Simulation summary

the Ba₂GaSe(001) surface [Cmcm] (film thickness 6.8 Å) was studied in vdW-DF-cx, where its DOS near EF (about ±0.2 eV) equals 0.550 states/eV per atom.
A neutral Si-on-Ge antisite defect (Si_Ge) (site 5 of 6) in Ge₆Si₅C [Pm] (72 atoms/cell) was studied in PBEsol, where its DOS near EF (about ±0.4 eV) equals 0.084 states/eV per atom.